{"compound": "α-cristobalite SiO2(101) with 4.9 single silanols per nm²", "system": "C atom (in C6H18HfN3; bonded to 3 H and N; one of 2 alike) of the adsorbed product of the step O-Hf(NEtMe)3* + NH3 → O-Hf(NH2)(NEtMe)2* + HNEtMe (earlier: Hf(NEtMe)4 binds at O-H and loses NEtMe as HNEtMe), coverage 0.61 per nm²", "method": "PBEsol ΔSCF on r2SCAN+rVV10 geometries", "remark": "its lab check passed, but had no case like this; the product may have lower forms", "carbon 1s ionisation energy referred to the adsorbate-free surface's vacuum level after calibration against a single measured line [eV]": 290.73}